Simulation summary

Calculations on neutral antisite Se on the Te sublattice (site 3 of 8) in a sheet of Bi5SbSeTe8 (30-atom supercell) with r2SCAN+D4 yield an EA of 4.41 eV.